First-principles data

perovskite SrZrO3 with 1 Zr for Sr and 1 Sr vacancy in 8 formula units (lowest arrangement found, stress-free, space group Pmm2) was studied in r²SCAN+rVV10 (remark: not checked against measurements), where its oxygen character of the valence-band-edge states equals 0.97, its relative contribution of Zr orbitals to the CB edge equals 0.81, its relative contribution of Sr orbitals to the CB edge equals 0.12 and its relative contribution of O orbitals to the CB edge equals 0.07.
Within LAK with a full core hole on r²SCAN geometries, an O atom (neighbours Ga at 1.85 Å (which has 4 O), In at 2.10 Å (5 O), In at 2.16 Å (5 O)) in amorphous indium gallium oxide with an atomic In:Ga ratio of 1:2 (defect-free quenched configuration #5, spectral broadening 1 eV, measured ZnO peak used as the energy calibration standard) (remark: such values missed their lab check; a learned potential made the glass) is found to have a X-ray absorption onset E_onset at the O K edge (0.25 Mb criterion) of 531.97 eV, an O K-edge XAS centroid (528–548 eV) of 538.36 eV, an oxygen K-edge absorption peak energy (1st of 3 peaks) of 533.6 eV, a hν at the 2nd of 3 O K-edge absorption maxima of 535.9 eV and a photon energy at the 3rd of 3 O K-edge absorption maxima of 546.2 eV.
cubic CdSe(111) (F-43m) (21.2 Å slab cleaved between layers 2.65 Å apart to expose Cd and Se on opposite faces, positions optimized in the 1×1 cell, cadmium lying 0.82 Å below the highest atom of the selenium face) was studied in r2SCAN (remark: may depend on the slab's thickness), where its vertical shift from the bulk lattice site (positive towards the vacuum) equals 0.07 Å, its in-plane displacement from the bulk position equals 0.00 Å, its Bader effective charge Q equals 0.78 e and its minimum Cd-Se distance equals 2.634 Å.
Within transition-state theory with Eckart tunneling on r²SCAN-D4//ωB97X-D3(BJ), the gas-phase reaction Pt(CH3)2(cod) + AlI3 → Pt(CH3)I(cod) + Al(CH3)I2 (cod: 1,5-cyclooctadiene) (remark: not checked against measurements; part of the path wasn't followed, so the barrier may be higher; overstated, as the saddle lies below the reactants) is found to have a log10 of the high-pressure-limit rate constant (cm³ molecule⁻¹ s⁻¹) at 100 °C of -10.0, a log10 of the high-pressure-limit rate constant (cm³ molecule⁻¹ s⁻¹) at 200 °C of -11.1, a log10 of the high-pressure-limit rate constant (cm³ molecule⁻¹ s⁻¹) at 300 °C of -12.0 and a log10 of the high-pressure-limit rate constant (cm³ molecule⁻¹ s⁻¹) at 400 °C of -12.7.
A Zn atom (bonded to 4 O; 3.23 Å from the defect) at interstitial H (charge -1; as H on metal; nearest metals Zn at 1.7 Å, Zn at 1.7 Å, Ga at 2.9 Å, Zn at 3.2 Å and Zn at 3.2 Å) in amorphous gallium zinc oxide with an atomic Ga:Zn ratio of 1:5 was studied in r2SCAN (remark: such values missed their lab check; a learned potential made the glass; usually not the lowest form at this charge), where its zinc-67 quadrupolar coupling C_Q equals -17.2 MHz and its ηQ equals 0.71.
One impact of a neutral 50 eV Ar atom on clean (100) surface of aluminum (incident perpendicular to a 0 K slab, targeted 0.1 Å from the uppermost Al atom, undeflected path passing 0.10 Å from a top Al atom and 1.90 Å from one 2.1 Å below the top, depths positive below and negative above the uppermost host atom) was studied in r²SCAN molecular dynamics (remark: one trajectory, not a mean), where its nearest-neighbor distance dNN of the projectile at 0.8 fs equals 3.87 Å, its nearest-neighbor distance dNN of the projectile at 5 fs equals 3.22 Å, its nearest-neighbor distance dNN of the projectile at 9.2 fs equals 2.57 Å, its nearest-neighbor distance dNN of the projectile at 13.4 fs equals 1.94 Å, its nearest-neighbor distance dNN of the projectile at 18 fs equals 1.39 Å and its nearest-neighbor distance dNN of the projectile at 19.1 fs equals 1.34 Å.
an unsupported (011) nanosheet comprising 8 cationic layers of orthorhombic Pca21-Hf0.5Zr0.5O2 (alternating hafnium and zirconium planes, polar along c, strained -1.5% in both in-plane directions, both faces bare) was studied in r²SCAN on r²SCAN+rVV10 geometries (remark: not checked against measurements; it may have no barrier to the lower form; only metastable), where its vacuum level of the positively polarized surface relative to the negatively polarized surface equals -2.04 eV.
An O atom (bonded to 2 In and 2 Zn; 3.45 Å from the defect) at an O vacancy (charge 0; the missing O was bonded to 4 In; nearest metals In at 1.4 Å, In at 2.0 Å, In at 2.4 Å, In at 2.8 Å and Zn at 3.7 Å) in amorphous In-Zn oxide (In:Zn = 2:1) was studied in LAK on r²SCAN geometries (remark: such values missed their lab check; a learned potential made the glass; the sign means little, as η is near 1), where its ¹⁷O NMR quadrupolar coupling parameter C_Q equals -2.08 MHz.
Within TASK, substitutional N on an O site near the amorphous Al2O3/amorphous InGaZn4O7 interface (interface 1, depth 0.0 Å into a-Al2O3, CN(Al) = 2, CN(Zn) = 2) (remark: one site in one model; a metastable level in HSE06; the glass itself may hold the carrier; includes a wider rearrangement of the stack; the same calculation in HSE06 missed its lab check) is found to have a thermodynamic charge-state transition energy (+2/-1) measured from the valence band top of amorphous InGaZn4O7 of 0.63 eV.
The Li-Zn pair (Li_Ga–Zn_Ga) in GaN (charge -1, spin 1, about Cs symmetry, nucleus: N with 2 Ga at 1.92 Å, 1 Zn at 2.00 Å and 1 Li at 2.19 Å, 3.56 Å from the atom with the most spin) was studied in HSE06, where its ¹⁴N isotropic hyperfine coupling constant equals 12.7 MHz, its ¹⁴N dipolar HFCC A_dip (A∥ = A_iso + 2A_dip) equals 17.6 MHz, its ¹⁴N nuclear quadrupole coupling constant equals 4.62 MHz, its quadrupolar asymmetry parameter ηQ equals 0.22, its Voronoi spin population of the atom equals 0.769 electrons and its PAW-sphere s spin population of the atom equals 0.019 electrons.
A Ga atom (bonded to 4 O; 3.69 Å from the defect) at an O vacancy with one H 2.3 Å away (charge -1; as H on metal; the missing O was bonded to 1 In, 1 Ga and 1 Zn; the metals nearest to the vacant site are Ga at 1.6 Å, In at 1.8 Å, Zn at 2.6 Å, Zn at 2.9 Å and Ga at 3.4 Å) in amorphous In-Ga-Zn oxide (In:Ga:Zn = 2:1:1) was studied in HSE06 on r²SCAN geometries (remark: such values missed their lab check; a learned potential made the glass; metals trap two of the electrons, and in HSE06 such forms are almost never as stable as charge +1), where its C_Q(⁷¹Ga) equals 23.7 MHz.
Within HSE06, Cd incorporated on the Si sublattice in quartz (SiO2) (P3221) (charge +2, spin 2, about C2 symmetry, nucleus: Si with 4 O at 1.60 to 1.63 Å, 3.44 Å from the atom with the most spin, mean of 2 alike) (remark: a lower, rearranged state exists; the ground state is unsure; the isotropic part lacks core polarization) is found to have a Fermi-contact hyperfine coupling a for silicon-29 of 0.95 MHz and an axial spin-dipolar term b of the ²⁹Si A-tensor (A∥ = a_iso + 2b) of -0.15 MHz.
the aqueous cleavage of the Al-N bond of AlF2(H2O)-NHAl(OH)2(H2O) (a cluster model of AlN) by HF (3 further explicit waters, etchant at 1 mol/L, a path on which the metal first binds the new group) was studied in PBE0-D3(BJ)/SMD//B3LYP-D4 (remark: this method missed its lab check; the metal has fewer neighbors than in many solids, so may react far more easily than its film; the metal may hold too few waters; ωB97M-V's barriers on metals are below measured ones; forms with a further bridge, which can be much lower, were left out), where its Gibbs free energy of activation ΔG‡ at 25 °C for the greatest climb from the reactants or any previously reached minimum equals 39.2 kJ mol⁻¹ and its lg(k/s⁻¹) per bond from Eyring theory at 25 °C and c(etchant) = 1 mol/L equals 5.9.
Within HSE06, Co on a lattice site in Ge (at the measured lattice, charge 0, spin 1/2, about C3v symmetry, nucleus: Ge with 1 Co at 2.35 Å and 3 Ge at 2.45 Å, 2.35 Å from the atom with the most spin) (remark: may be spin-contaminated; the isotropic part lacks core polarization) is found to have a smallest-magnitude principal value of the ⁷³Ge hyperfine tensor of -32.9 MHz, a ⁷³Ge principal hyperfine coupling constant of intermediate magnitude of -33.9 MHz and a ⁷³Ge principal hyperfine coupling constant (largest in magnitude) of -33.9 MHz.
One H2 molecule in amorphous-phase HfAl2O5 (at one supercell's bottleneck, with a closest H–O contact of 1.74 Å and its centre 1.61 Å from the nearest atom of the empty host) was studied in PBE0-D3(BJ) on r²SCAN+rVV10 geometries (remark: not checked against measurements; a learned potential made the glass; bonds of the glass change; for the intact gas, which may also react with the glass; one of the path's saddles is unconfirmed, so the barrier may be too low), where its ETS − E_gas for permeation (TS: highest point of the easiest path through the glass, gas: free-gas reference state) equals 2.10 eV and its overall diffusion barrier along the optimal minimum-energy path (MEP) through the glass, referenced to the lowest-energy site equals 1.92 eV.
Re incorporated on the Al sublattice in α-Al2O3 (charge +1, spin 3/2, about C3 symmetry, nucleus: Al with 6 O at 1.85 to 1.97 Å, 3.3 Å from the atom with the most spin, mean of 3 alike) was studied in DD-PBE0 on HSE06 geometries, where its ²⁷Al nuclear quadrupole coupling constant (NQCC) equals 1.81 MHz and its Voronoi spin population of the atom equals 0.005 electrons.
the gas-phase protolysis RuO(OH)F3 + H2O → RuO(OH)2F2 + HF was studied in CCSD(T)//ωB97X-D3(BJ) (remark: the same calculation in ωB97M-V missed its lab check on transition metals' reaction enthalpies), where its molar reaction enthalpy ΔrH at T = 298 K equals -37.4 kJ mol⁻¹.
a wurtzite Al0.86Sc0.14N(0001) capacitor with short-circuited Rh(111) electrodes (tFE = 8 cation layers, ordered alloy (minority-cation zigzag chains), Rh (fcc) strained to the FE, abrupt interfaces, single domain) was studied in HSE06 band edges on the r²SCAN+rVV10 line-up (remark: this method missed its lab check), where its Φn (P pointing away from the interface) equals 2.57 eV, its EC − EF at the interface that the polarisation points towards equals 2.66 eV, its p-type Schottky barrier with polarisation pointing away from the interface equals 2.25 eV and its hole Schottky barrier height with polarization pointing toward the interface equals 2.16 eV.
Within binary-encounter-Bethe (BEB) theory on G0W0 levels//ωB97X-D3(BJ), gaseous NbCl5(OMe2) (name: pentachloro(dimethyl ether)niobium) (remark: not checked against measurements) is found to have a peak total electron-impact ionisation cross-section of 29.9 Å² and an E(σ_max) for electron-impact ionization of 71 eV.
The B-Be pair (B_Si–Be_Si) in 4H-SiC (P63mc) (lowest formation energy configuration for each q) was studied in HSE06 (remark: not checked against measurements), where its min eig(Pij), elastic dipole tensor, q = -1, EF − E_VBM = 0 (positive for expansion) equals -13.8 eV, its P2 (principal elastic dipole components ordered P1 ≤ P2 ≤ P3, positive = expansive), q = -1, EF = E_VBM equals -8.1 eV and its largest eigenvalue of the defect force-dipole tensor at charge -1, with the Fermi level at the valence band edge (positive when the defect expands the lattice) equals -3.2 eV.
A Sn atom (in C4H13N2OSn; bonded to O and 2 N, and to 3 O of the surface) of the adsorbed product of the step O-Sn(NMe2)3* + H2O → O-Sn(NMe2)2(OH)* + HNMe2 (earlier: Sn(NMe2)4 binds at O-H and loses NMe2 as HNMe2) on a-InGaZnO4 functionalized with OH at 6.9 groups/nm² (coverage = 0.86/nm2) was studied in r²SCAN+rVV10 (remark: one small patch, and a learned potential made the glass; the surface is metastable, as it has a lower form; the product may have lower forms), where its d_Sn-O equals 2.01 Å, its length of the shortest tin–nitrogen bond equals 2.05 Å, its largest bonded Sn–N distance equals 2.23 Å, its shortest adsorbate–surface Sn–O distance equals 2.15 Å, its longest Sn–O bond length to the surface equals 2.22 Å and its vertical position with respect to the top non-H surface atom prior to adsorption equals 0.4 Å.
an N vacancy with added O near the interface of HfO2 on GaN(0001) (1.5 Å into the GaN from interface 1, the Ga face, (0001), of GaN against HfO2) was studied in HSE06 (remark: one site in one model; shallow levels aren't counted; its depth differs with its charge), where its charge state with minimum formation energy at the GaN VBM equals 1 e and its charge state with the lowest formation energy for EF at the CBM of GaN equals -1 e.
A surface Y atom (bonded to 5 O, and to F of the adsorbate; 1.2 Å below the adsorbate-free surface's top heavy atom) beside reacted hexafluoroacetylacetone (enol) (split into C5HF6O2 (on Y) and H (on O)) on bare bixbyite Y2O3(111) (coverage 0.52 per nm²) was studied in PBEsol ΔSCF on r²SCAN+rVV10 geometries (remark: its lab check passed, but had no case like this; its calibration, in a metal, may not carry over; other products may be lower; less sure for a transition metal in a compound), where its Y 3d5/2 binding energy (referenced to the vacuum level of the adsorbate-free surface, calibrated to one measured line) equals 160.88 eV.
Within HISS, an O vacancy with added N near the interface of amorphous HfO2 on amorphous SiO2 (2.7 Å into the amorphous HfO2 from interface 1) (remark: one site in one model; includes a wider rearrangement of the stack; a lower structure may be missing; not checked against measurements) is found to have a DFT reaction energy of passivation against N2 molecules, EF at mid-gap in amorphous HfO2 (negative values exothermic) of 1.47 eV and a ΔE_pass for NH3 → passivated defect + 3/2 H2, EF at midgap of a-HfO2 (negative = exothermic) of 2.69 eV.
A surface Pd atom (bonded to 9 Pd, and to Si of the adsorbate; level with the adsorbate-free surface's top heavy atom; one of 5 alike) beside reacted Si2Cl6 (split into Cl3Si (on Pd), 2 × Cl (on Pd) and ClSi (on Pd)) on adsorbate-free Pd(111) (coverage = 0.95/nm2) was studied in r²SCAN on r²SCAN+rVV10 geometries (remark: other products may be lower), where its net Bader charge of the palladium atom in the ground state equals -0.14 e, its Q_Bader of Pd (final state, incl. core-hole charge) equals 0.09 e and its spread of the Pd 3d5/2 initial-state shifts across like atoms (highest minus lowest) equals 0.46 eV.
Within PBEsol ΔSCF on r²SCAN+rVV10 geometries, a C atom (in C6H15O3Si; bonded to 3 H and C; one of 3 alike) of reacted Si(OEt)4 (split into C6H15FO3Si (with F from the slab, with no bond to the surface) and C2H5O (on Si)) on 2×1-reconstructed Si(100) slab with both atoms of every dimer singly F-terminated (coverage = 0.85/nm2) (remark: its lab check passed, but had no case like this; other products may be lower) is found to have a C 1s binding energy (referenced to the vacuum level of the adsorbate-free surface, calibrated to one measured line) of 290.23 eV.
Within PBEsol on HSE06 geometries, the F-Nb pair (F_O–Nb_Hf) in monoclinic HfO2 (P21/c) (charge +1, spin 1/2, on the O site with 3 Hf at a mean 2.08 Å, about C1 symmetry, nucleus: Nb with 6 O at 1.99 to 2.21 Å and 1 F at 2.22 Å, part of the defect and with the most spin) (remark: transition-metal guests' couplings missed their lab check; much of the isotropic part may be the PAW potential's error; the PAW potential put a test molecule's isotropic part far off; the orbital term is left out, and may be large) is found to have an isotropic part of the ⁹³Nb hyperfine tensor of -162 MHz.
atomic H coadsorbed with acetylacetonate on Rh(211) (acac preadsorbed at 1.7 per nm²) (1.78 nm² cell, acac: acetylacetonate) was studied in r²SCAN+rVV10//rev-vdW-DF2 (remark: the same calculation in rev-vdW-DF2 missed its lab check on clean surfaces; the slab's lower magnetic state isn't used), where its formation energy w.r.t. H2 gas equals -0.69 eV.
Within binary-encounter-Bethe (BEB) theory on G0W0 levels//ωB97X-D3(BJ), gaseous [LiH]2 (name: lithium hydride dimer) (remark: not checked against measurements) is found to have a σ_ion (total, electron impact, 70 eV) of 5.24 Å², a σ_ion (total, electron impact, 100 eV) of 4.61 Å², a σ_ion (total, electron impact, 200 eV) of 3.22 Å², a σ_ion (total, electron impact, 500 eV) of 1.73 Å² and a σ_ion (total, electron impact, 1000 eV) of 1.02 Å².
Al(CH3CH(CH2)CH3)(acac) adsorbed on Al/Ru-terminated RuAl(110) (acac: acetylacetonate) was studied in rev-vdW-DF2, where its r_max(C–C), adsorbate-internal bonds equals 1.54 Å, its internal C-H bond length of the adsorbate equals 1.15 Å, its r_max(Al–O), adsorbate-internal bonds equals 1.89 Å and its internal C-O bond length of the adsorbate equals 1.41 Å.
Within LAK on r²SCAN geometries, an O atom (bonded to 1 Ga and 3 Zn; 3.03 Å from the defect) at an O vacancy (charge +2; the missing O was bonded to 2 Ga and 2 Zn; nearest metals Ga at 2.2 Å, Zn at 2.4 Å, Zn at 2.5 Å, Ga at 2.6 Å and Ga at 3.2 Å) in amorphous gallium zinc oxide with an atomic Ga:Zn ratio of 1:1 (remark: such values missed their lab check; a learned potential made the glass) is found to have a ¹⁷O NMR quadrupolar coupling parameter C_Q of 1.91 MHz.
An O atom (bonded to 1 Ga and 3 Zn; 3.06 Å from the defect) at an O vacancy with one H 2.4 Å away (charge -1; as H on metal; the missing O was bonded to 1 Ga and 3 Zn; the metals nearest to the vacant site are Zn at 1.6 Å, Ga at 1.8 Å, Zn at 2.0 Å, Zn at 2.5 Å and Zn at 3.5 Å) in amorphous gallium zinc oxide with an atomic Ga:Zn ratio of 1:2 was studied in LAK on r²SCAN geometries (remark: such values missed their lab check; a learned potential made the glass; metals trap two of the electrons, and in HSE06 such forms are almost never as stable as charge +1), where its ¹⁷O NMR quadrupolar coupling parameter C_Q equals 3.05 MHz.